crystal  space group  case  theory  result
Ni₄GeSi₃  R3  -  PBE  atomic volume 12.0 Å³ per atom
Zr₅Sn₃O  P6₃/mcm  [0001]–[11̄00] shear strain: +2.25%  LDA  average DOS within approximately ±0.4 eV of the Fermi level 0.505 states/eV per atom; E_strain 2.167 meV per atom; τ_shear 1.672 GPa